First-principles data

According to r2SCAN meta-GGA, CuHgSI in Pna21 has a G-modulus of 13 GPa and a Young's modulus E of 34 GPa.
At the r²SCAN+rVV10 level, a (0001) slab of lanthanum aluminum germanide (LaAl2Ge2) in P-3m1 shows a work function Φ of 4.28 eV.
At the r2SCAN meta-GGA level, Ho2Ni2Si in C2/c (remark: 4f moments left out) shows a net magnetic moment μ of 0.00 μ_B/atom.
At the DFT (PBEsol) level, a (20-21) slab of Hf3OsCu2 intermetallic in P-3m1 shows a work function Φ of 3.40 eV.
According to the study of a defect (r²SCAN, against HSE06's band edges), an interstitial Mg atom (Mg_i) in stannite Cu2HgSnSe4 in I-42m has a defect formation enthalpy at mid-gap EF under the growth conditions most favourable to the defect of 1.28 eV and an interstitial formation energy at mid-gap (elemental reference) of -1.14 eV.
According to r²SCAN+rVV10, BiSbTe3 in R3m has a mass density of 6.98 g/cm3, a signed distance to the hull of all other phases (positive above) of 2 meV per atom and an energy of cohesion of 2.77 eV/atom.
According to r²SCAN+rVV10, Mg2ZnSe2S in Cmc21 has a mean atomic volume of 23.6 Å³ per atom.
According to r2SCAN meta-GGA, Y4GeN3 in P63/mmc has a G-modulus of 91 GPa and a Young's modulus E of 222 GPa.
At the HSEsol level, ordered Sr0.5Ca2.5PbBr8 in Cm shows a net magnetic moment μ of 0.00 μ_B/atom.
At the r2SCAN meta-GGA level, a (101) slab of FeZn intermetallic in P4/mmm shows an oxygen adsorption energy calculated with the r²SCAN functional of -0.56 eV, a nitrogen adsorption energy calculated with the r²SCAN functional of -0.04 eV and a r²SCAN adsorption energy difference ΔE_N* − ΔE_O* of 0.52 eV.
At the r²SCAN+rVV10 level, the YSb15Br48(100) surface in Cm shows a γ_surf of 0.19 J/m².
According to r2SCAN meta-GGA, Ti47CrIn16 intermetallic in Cm has a mean atomic volume of 18.3 Å³ per atom.
At the r2SCAN meta-GGA level, a (30-31) slab of Zr4Al3 intermetallic in P6/mmm shows a γ_surf of 1.98 J/m².
At the r²SCANh level, thallium copper selenide (TlCu3Se2) in C2/m shows an E_f of -0.30 eV/atom.
According to HSE06 hybrid DFT, gallium tin carbide (Ga4SnC4) in P63mc has a computed E_gap of 1.36 eV.
According to r²SCAN+U, SrMg14FeSi8O32 in P-1 (remark: the magnetic order is undecided) has a net magnetic moment μ of 0.07 μ_B/atom.
According to derived from HSE06, and from the study of self-trapping (r²SCAN, with the carrier's self-interaction removed), with any spin-orbit correction, rhombohedral BaCN2 has a computed separation of the self-trapped hole level from the CBM (any SOC correction included in the gap) of 1.96 eV.
At the r2SCAN meta-GGA level, the (310) surface of Pa in I4/mmm shows a work function Φ of 3.35 eV.
At the r2SCAN meta-GGA level, GdAlF6 in Fm-3m shows an E_f of -4.09 eV/atom.
According to RPBE, the (100) surface of Zn2PN3 in Cmc21 has a RPBE adsorption energy of H of 0.62 eV.
According to r2SCAN meta-GGA, yttrium gold fluoride (Y11AuF36) in P1 has a mean atomic volume of 11.7 Å³ per atom.
At the r²SCAN+D4 level, AuSb4Te7 in P-3m1 shows an E_f of -0.10 eV/atom.
According to r2SCAN meta-GGA, ThCu2Ge2 in C2/m has a net magnetic moment μ of 0.00 μ_B/atom.
According to r2SCAN meta-GGA, an interstitial As atom (As_i) in C49-TiSi2 has a relaxation volume of one As interstitial of 31.1 Å3 and a total magnetic moment of the cell with one extra As atom relative to the pristine cell of 0.00 μ_B.